First-principles data

compound & symmetry & theory & remark & highest phonon wavenumber at q = 0 (without LO–TO splitting) [cm-1] \\
\hline
Zr$_{2}$PbSi$_{3}$ & C2/m & PET-OMat-S (machine-learned potential) & without LO-TO splitting & 375 \\